Calculated properties

amorphous In-Ga-Zn-O (In:Ga:Zn = 2:1:2), Zn atom (bonded to 4 O; 2.73 Å from the defect) at an O vacancy (charge +2; the missing O was bonded to 1 Ga and 3 Zn; nearest metals Ga at 1.8 Å, Zn at 2.0 Å, Zn at 2.2 Å, Zn at 2.7 Å and In at 3.6 Å)
functional: r2SCAN
remark: not checked against measurements; a learned potential made the glass; without the cell's charged background, about 0.2 eV higher per unit of positive charge; with the core hole its sign may differ
Zn 1s BE shift (initial state only) vs. mean Zn BE of the defect-free film: 0.34 eV
Zn 1s binding energy shift without final-state effects, relative to the same atom in the absence of the defect: 0.26 eV

amorphous InGaZnO4 (cooled at 270 K/ps), Zn atom (bonded to 3 O; to 4 O without the defect; 2.35 Å from the defect) at an O vacancy holding one H (charge +1; as H on metal; the missing O was bonded to 2 In, 1 Ga and 1 Zn; nearest metals Ga at 1.8 Å, In at 2.2 Å, In at 2.3 Å, Zn at 2.4 Å and In at 3.6 Å)
functional: r2SCAN
remark: not checked against measurements; a learned potential made the glass; without the cell's charged background, about 0.2 eV higher per unit of positive charge; with the core hole its sign may differ
Zn 1s BE shift (initial state only) vs. mean Zn BE of the defect-free film: 0.94 eV
Zn 1s binding energy shift without final-state effects, relative to the same atom in the absence of the defect: 0.90 eV